Simulation summary

Task: estimate the r²SCAN+rVV10 result for the (110) surface of La2CoAg in P21/m (10.3 Å film).
Answer: electron work function 2.95 eV

Task: estimate the rVV10 result for an atomically thin sheet of RuLi₂Br₆ in P3̄1m, no. 162 (1-layer).
Answer: electron work function 6.37 eV

Q: What does LDA give for an atomically thin sheet of 1T-cobalt diselenide (1-layer)?
A: The electron work function is 5.52 eV.

Q: What does HSE06 give for a (100)-oriented film of Ag₃Au₂ (approximately 10 Å thick, with Zn on the outermost Ag sites)?
A: The electron work function is 4.64 eV.

Q: What does BLYP give for AlLa₅Mg₄ (110) in P4/mmm, no. 123 (10.9 Å thick layer)?
A: The electron work function is 2.04 eV.

Task: estimate the HSE06 result for Pt₅Ru₃ (110) in P4/mmm, no. 123 (5.8 Å thick layer).
Answer: electron work function 5.25 eV

Q: What does HSE06 give for Zn₃Au₃Ca (0001) in P6₃/m, no. 176 (6.3 Å thick layer)?
A: The electron work function is 3.45 eV.

Task: estimate the PBEsol result for the (110) surface of Mg4GaSn5 in P4/mmm (9.4 Å film).
Answer: electron work function 4.00 eV

Q: What does PBEsol give for Ta₂La₂O₅Se₂ (101) in I4/mmm, no. 139 (4.0 Å thick layer)?
A: The electron work function is 3.01 eV.

Task: estimate the PBEsol result for TiV₂Ag₂S₆ (010) in C2/m, no. 12 (9.9 Å thick layer).
Answer: electron work function 5.12 eV

Task: estimate the vdW-DF3-opt2 result for a (101) film of Hf3Si2 (about 8 Å thick, with Ta for the outermost Hf).
Answer: electron work function 4.27 eV

Q: What does PBEsol give for Mo₄WNb (010) in Cmm2, no. 35 (11.2 Å thick layer)?
A: The electron work function is 4.65 eV.

Task: estimate the HSE06 result for Al₄Mg₂Sr₃ (010) in C2/m, no. 12 (9.6 Å thick layer).
Answer: electron work function 3.25 eV

Task: estimate the HSE06 result for the (010) surface of Hf2CuGe in P21/m (5.6 Å film).
Answer: electron work function 3.80 eV

Q: What does r²SCAN give for Al₄CuIr₅ (110) in P4/mmm, no. 123 (6.3 Å thick layer)?
A: The electron work function is 5.09 eV.

Task: estimate the PBEsol result for the (100) surface of CaMgSb2 in Pmmn (10.9 Å film).
Answer: electron work function 4.05 eV

Q: What does optB88-vdW give for WTiN₂ (112̄0) in P3m1, no. 156 (6.1 Å thick layer)?
A: The electron work function is 3.94 eV.

Q: What does PBEsol give for AlCu₂Co₂ (001) in I4/mmm, no. 139 (7.1 Å thick layer)?
A: The electron work function is 4.58 eV.

Task: estimate the LDA result for a sheet of NbF4 in I4/mmm (3 layers).
Answer: electron work function 5.42 eV

Task: estimate the r²SCAN+rVV10 result for MnCrVGe (110) in F4̄3m, no. 216 (4.1 Å thick layer) (remark: doubtful).
Answer: electron work function 4.44 eV

Q: What does PBEsol give for a (010)-oriented film of SnTa₅ (thickness ≈ 14 Å, indexed as {110} in the underlying cubic cell, W substituted for the outermost Ta)?
A: The electron work function is 5.07 eV.

Q: What does PBEsol give for Hf₂CN (100) in P4/nmm, no. 129 (6.4 Å thick layer)?
A: The electron work function is 3.38 eV.

Task: estimate the r²SCAN+rVV10 result for a sheet of SnB2O3F2 in P31m (5 layers) (remark: doubtful).
Answer: electron work function 10.07 eV

Task: estimate the HSE06 result for Y₂PTe (112̄0) in R3̄m, no. 166 (4.1 Å thick layer).
Answer: electron work function 2.92 eV